Calculated properties

When FeIr4 in C2/m (-1% biaxial strain in the (001) plane) is calculated with PET-OMat-S (machine-learned potential), the energy difference ΔE with respect to the unstrained lattice is 5.138 meV/atom and the mean in-plane normal stress in the tension-positive convention is -6.335 GPa.

When SrCoCuZn in R3m is calculated with PET-OMat-S (machine-learned potential), the heat of formation is 0.00 eV atom⁻¹.

When C12Cl8N4O2 in C2/m is calculated with HSE06+D3(BJ), the volume per atom is 16.1 Å^3/atom.

We ran DFT (PBEsol) on LiNbRhTl in F-43m and found that its heat of formation is -0.20 eV atom⁻¹.